compound & space group & case & method & ΔH_sol(Cu) [eV] & copper solution energy E_sol at saturation [eV] & ΔV_rel(Cu) [Å3] \\
\hline
Ti2TaW2C5 & P63/mmc & dilute Cu solute & r²SCAN & 2.26 & 2.26 & -2.0 \\